DFT results

According to HSE06, an N dangling bond (backed by two Ga and one Al) with O in place of the N near the interface of Si3N4 on the polar faces of Al0.25Ga0.75N (1.0 Å into the Al0.25Ga0.75N from interface 2, the N face, (000-1), of Al0.25Ga0.75N against Si3N4) (remark: one site in one model; shallow levels aren't counted) has a stable charge across the gap of Al0.25Ga0.75N of 0.00 e. According to r2SCAN, Ga_Al near the Al2O3/Al0.25Ga0.75N(0001) interface (2.2 Å into amorphous Al2O3 from interface 1 (Ga face, (0001), of Al0.25Ga0.75N), site bonded to 5 O) (remark: one site in one model; shallow levels aren't counted) has a stable charge across the gap of Al0.25Ga0.75N of 0.00 e.